* Si0.5Ge0.5(100)-(2×1), with one H on each dimer atom, etch step (*Si)GeH3 + *Si-H → *Si + *Si + GeH4(g) (GeH4 leaving, with a neighbour's H; once the site has reacted with 2 H2), at the Ge that starts bonded to H at 1.53, H at 1.53, H at 1.54 and Si at 2.39 Å, whose 2.39 Å bond breaks, 1.22 nm² cell: r²SCAN+rVV10 (remark: may include the relief of strain in an etched pit; one random arrangement of the alloy) zero-point correction to the reaction energy (to the separated products) -0.08 eV
* interstitial F in amorphous In-Ga-Zn oxide (In:Ga:Zn = 5:1:6), at a site where it rests at charge -1 as a fluoride ion, with F bonded to Ga at 1.98 Å, Zn at 2.10 Å, In at 2.60 Å, Fermi level at the conduction band minimum, against ½F2: HISS (remark: a learned potential made the glass; not checked against measurements; one site in one model) E^f (q = -1) -3.42 eV
* MgO, nitrogen on the oxygen site, charge -1, no free-carrier scattering, 1e20 defects/cm³: PBEsol (partly with r²SCAN force constants) + T-matrix and Boltzmann transport (remark: the same calculation in r2SCAN missed its lab check on dopants that give free carriers; the defect's scattering is probably a little low) lattice thermal conductivity κL at room temperature including only the force-constant perturbation of the defect 51.1 W/(m·K)
* third transition state in the aqueous cleavage of the Si-Si bond of SiH(SiH3)2-SiH3 (a cluster model of silicon) by water (helped by F⁻), 3 further explicit waters, etchant at 1 mol/L, associative path; at this point: 3 H transfers: ωB97M-V/SMD//B3LYP-D4 central Si atomic charge (IAO) 0.68 e, net atomic charge of the leaving Si from IAO population analysis -0.04 e
* clean Mo(110) surface, C atom (bonded to O and W; one of 3 alike) of intact adsorbed W(CO)6, coverage 0.89 per nm²: PBEsol ΔSCF on r²SCAN+rVV10 geometries (remark: its lab check passed, but had no case like this; partly dissociated, with a bond stretched by over 18%) C 1s binding energy (referenced to the Fermi level, calibrated to one measured line) 286.06 eV
* non-crystalline InGaZnO4 formed by cooling at 3 kelvin per picosecond, O atom (bonded to 2 In, 1 Ga and 1 Zn at 1.99 to 2.34 Å), defect-free, quenched sample 4: r²SCAN (remark: such values missed their lab check; a learned potential made the glass) ¹⁷O quadrupolar coupling constant C_Q 4.99 MHz, EFG asymmetry parameter η 0.78
* Zn atom inserted into amorphous Al3O3N, Fermi level at mid-gap: r²SCAN+rVV10 on r²SCAN geometries (remark: not checked against measurements; a learned potential made the glass) thermodynamically stable charge state 2 e
* neodymium-doped tetragonal ZrO2 (space group P42/nmc) with Nd on 18.8% of its cation sites and compensating vacancies on 4.69% of its O sites, stress-free, one quasi-random Zr26Nd6O61 cell: r²SCAN+rVV10 (remark: this method missed its lab check; the tetragonal cell is distorted, and is tetragonal only on average; nearer to cubic than to tetragonal) direction-averaged clamped-strain static permittivity 33.4, smallest eigenvalue of the static εr tensor at zero strain change 28.2, second-largest principal static permittivity at constant strain 32.5, largest principal static relative permittivity ε^S 39.5
* Ti [No. 194], random substitution of titanium by phosphorus, 12.0 per 100 lattice sites: PBEsol (remark: the lattice partly rebuilt itself on relaxing; a cell changed shape, which a film might not allow) DOS at EF 1.2 states/(eV atom)
* H/Ge(110) surface, H-covered everywhere but the reaction site, reaction PH2C(CH3)3(g) → PHC(CH3)3* + H* (dissociative adsorption) at two bonded surface atoms (bare Ge and bare Ge), 1.36 nm² cell: r²SCAN+rVV10 transition-state interatomic distance of the P–Ge bond made in the reaction 2.36 angstrom, transition-state interatomic distance of the H–Ge bond made in the reaction 1.85 angstrom, d(P–H) at the TS (bond cleaved) 1.72 angstrom, νi(TS), lower bound 771 1/cm
* CH3NCNCH3 adsorbed on the Si-terminated CoSi2(111) surface precovered with 16.1 Si atoms/nm², 1.12 nm² cell: rev-vdW-DF2 q_ads (Bader) -1.22 e, work-function difference between the surface with and without the adsorbate -0.40 eV, highest-frequency harmonic mode of the adsorbate 3011 1/cm
* m-HfO2 (010) slab in vacuum (P21/c, 6 cation layers), 2×1 cell, bare: one-shot HSE06 on r²SCAN+rVV10 orbitals and geometries (remark: this method missed its lab check; the k-mesh can miss a band edge) ionization energy from the bulk VBM averaged over both surfaces 9.00 eV
* two-HF pathway for Si–N cleavage of the silicon nitride model cluster Si(NHSiH3)2(OH)-NHSiH3 in water, 3 further explicit waters, etchant at 1 mol/L, its parts already together, associative path: PBE0-D3(BJ)/SMD//B3LYP-D4 (remark: this method missed its lab check; the change with temperature is unreliable; ωB97M-V's Si-N barriers are far below those from measured etch rates) log10 k (Eyring, per bond, k in s⁻¹, 80 °C, 1 M preassociated etchant) 3.9
* parallel-aligned 2L InSe under interlayer sliding from AbbA-BccB to AbbA-CaaC stacking, at +2% biaxial strain, sites lettered from the bottom, anions in capitals: rev-vdW-DF2 (remark: not checked against measurements; sensitive to the choice of valence shells) binding energy per area between adjacent layers 15.91 meV/Å², activation energy for interlayer sliding 22.72 meV per unit cell, interlayer sliding barrier per unit area 1.549 meV/Å², maximum interlayer shear stress 330 MPa
* Si(001)-2x1 with a chemisorbed Cl layer, band of the antisymmetric Si-Cl stretch of Cl bonded to Si (2 modes per cell) at the reacting site after the step SiCl2(g) + Cl* → SiCl3* (at a surface Ge atom next to Ge), 2.4 nm² cell: r²SCAN+rVV10 (remark: not checked against measurements; this method's intensities are noisy on Si and Ge, and weak ones by twofold or more; the product may have lower forms) absolute IR intensity A per cell (E-field perpendicular to the surface) 24 km/mol
* MoP [No. 187], freestanding [10-10]-oriented nanowire, 0.63 nm in diameter,, 12 atoms per repeat, as Mo6P6: PBEsol on rescaled r²SCAN geometries (remark: partly reconstructed from the ideal cut) DOS at EF 0.406 states/(eV atom)
* amorphous InGaZnO_x (In/Ga/Zn molar ratio 1/3/6), O atom (neighbours Zn at 1.88 Å (which has 4 O), Zn at 1.94 Å (3 O), In at 2.11 Å (5 O), Zn at 2.41 Å (5 O); 3.21 Å from the defect) at an O vacancy (charge 0; the missing O was bonded to 1 Ga and 3 Zn; nearest metals Zn at 1.5 Å, Zn at 1.6 Å, Zn at 1.9 Å, Ga at 2.6 Å and Zn at 3.1 Å): LAK with a full core hole on r²SCAN geometries (remark: such values missed their lab check; a learned potential made the glass; includes a lasting rearrangement of the glass) defect-induced shift of the same atom's O K-edge onset -0.65 eV, centre-of-gravity shift of the O K-edge absorption spectrum with respect to the same atom in the defect-free cell -0.03 eV
* GaAs (F-43m) at 6.25% Si occupancy of the As site (1.4×10²¹ Si atoms per cm³), periodic array of neutral dopants, at the undoped r2SCAN lattice, no spin-orbit coupling: LAK on r²SCAN geometries (remark: the same calculation in HSE06 missed its lab check) rigid-band blue shift of the absorption edge of the undoped host at the same hole density 0.627 eV, optical hole mass with EF shifted rigidly in the undoped host bands to give the same hole count 0.453 mₑ, unscreened plasmon energy of the undoped host at matched hole density in the rigid-band approximation (RBA) 2.05 eV
* surface-bound CH2CO on IrSi (011) in the b < a < c axis setting, Si-terminated: optB88-vdW//rev-vdW-DF2 (remark: the same calculation in rev-vdW-DF2 missed its lab check on binding energies) free energy of adsorption with harmonic vibrational contributions at 200 °C and 10 Pa -0.50 eV, free energy of adsorption with harmonic vibrational contributions at 300 °C and 10 Pa -0.21 eV, free energy of adsorption with harmonic vibrational contributions at 400 °C and 10 Pa 0.07 eV
* the reaction Me-amd* + H2O2* → HMe-amd* + OOH* on Rh(111), HMe-amd: N,N'-dimethylacetamidine, Me-amd: N,N'-dimethylacetamidinate: harmonic transition-state theory on r²SCAN+rVV10//rev-vdW-DF2 (remark: the same calculation in rev-vdW-DF2 missed its lab check on barriers; the slab's lower magnetic state isn't used; further bonds break past the saddle) log10 of the forward rate constant in s⁻¹ at 200 °C, per site at unit coverages 12.8, log10 of the forward rate constant in s⁻¹ at 300 °C, per site at unit coverages 12.5, log10 of the forward rate constant in s⁻¹ at 400 °C, per site at unit coverages 12.4
* OZr3 [No. 182], r2SCAN structure: r²SCAN + Boltzmann transport with a constant mean free path (remark: this method missed its lab check; a component's sign depends on the scattering that is assumed; so anisotropic that a polycrystal's value can lie far from the mean) ordinary Hall coefficient for B ∥ a and ωcτ ≪ 1 at 295 K (RH < 0 for electrons) -2.04 ×10⁻¹⁰ m³/C, ordinary weak-field Hall coefficient at 295 K with the field along the c axis (negative for electron-like carriers) 11.1 ×10⁻¹⁰ m³/C, ordinary ⟨RH⟩ (295 K, B → 0, orientation average) 2.33 ×10⁻¹⁰ m³/C
* gaseous GaMe2(SiMe3), name: dimethyl(trimethylsilyl)gallium: PBE0-D3(BJ)//ωB97X-D3(BJ) (remark: not checked against measurements) VIE 8.07 eV, adiabatic IP 7.25 eV, adiabatic electron affinity (AEA) 0.21 eV, E(neutral) − E(anion) at the anion's equilibrium geometry 0.88 eV
* 3-atom Zn cluster on the bare AlN(10-10) surface, lowest heaped or upright form: r²SCAN+rVV10 minimum intra-cluster Zn-Zn bond length 2.49 angstrom, shortest distance to a surface N atom 2.07 angstrom, sum of the Bader charges of the cluster atoms -0.03 e, total Hirshfeld spin moment of the cluster 0.0 μ_B, cluster adhesion energy referenced to the unrelaxed gas-phase cluster in its supported shape (positive means bound) 2.71 eV
* Si2H6(a) + F(a) → SiH3SiH2(a) + HF(a) on C54 TiSi2(111) (Si-terminated): harmonic transition-state theory on rev-vdW-DF2 (remark: this method missed its lab check on barriers) log10 of the forward rate constant in s⁻¹ at 200 °C, per site at unit coverages -4.4, log10 of the forward rate constant in s⁻¹ at 300 °C, per site at unit coverages -1.4, log10 of the forward rate constant in s⁻¹ at 400 °C, per site at unit coverages 0.7, 300 °C reverse rate constant per site at unit coverages, log10(k/s⁻¹) 5.4